Formula, Symmetry, Functional, Remark, Energy relative to the composition-weighted average of PtI3 and NiI3 in their P321 forms [meV/atom]
Ni2PtI9, P3, DFT-PBEsol, doubtful: the cell and its end members may not have kept one structure, -11.02